Computed values

formula	space group	theory	formation energy from the elements [eV/atom]
Co2GeSi	P21	DFT-r2SCAN	-0.22